When silver tantalum niobium oxide (Ag2TaNbO6) (space group R3) is calculated with PBEsol, the elastic Debye temperature θD is 328.9 K.
When cesium rubidium cadmium bromide (CsRbCd2Br6) (space group Fm-3m) is calculated with MACE-MPA-0 (machine-learned potential), the elastic Debye temperature θD is 165.1 K.
When rubidium sodium lithium oxide (RbNa3Li4O4) (space group Pm) is calculated with PBEsol, the elastic Debye temperature θD is 403.8 K.
When Y4PN3 (space group Pm-3m) is calculated with PBE, the elastic Debye temperature θD is 546.2 K.